Calculated properties

Crystal; System; Theory; Remark; Result
Ru(0001), with a quarter layer of O in hcp hollows (2×2); "surface Ru atom (bonded to 9 Ru, and to O and C of the adsorbate; 1.2 Å below the adsorbate-free surface's top heavy atom; one of 2 alike) beside the adsorbed product of the step Ru(dmbd)(CO)3 → Ru(dmbd)(CO)2* + CO* (dmbd = 2,3-dimethylbutadiene), coverage 0.99 per nm²"; RPBE ΔSCF on r²SCAN+rVV10 geometries; "its lab check passed, but had no case like this; the product may have lower forms"; "Ru 3d5/2 XPS peak position on a Fermi-referenced binding-energy scale calibrated with one measured line 279.79 eV; Ru 3d5/2 CLS relative to the substrate component -0.20 eV"
clean (110)-oriented RuAl surface; "surface Ru atom (bonded to 6 Al and 4 Ru, and to 2 C of the adsorbate; 0.2 Å above the adsorbate-free surface's top heavy atom) beside reacted MgCp2 (split into C5H5Mg (on Al and Ru) and C5H5 (on Ru)), coverage 1.00 per nm²"; r²SCAN ΔSCF on r²SCAN+rVV10 geometries; "its lab check passed, but had no case like this; its calibration, in a metal, may not carry over; other products may be lower"; Ru 3d5/2 XPS peak position on a Fermi-referenced binding-energy scale calibrated with one measured line 278.98 eV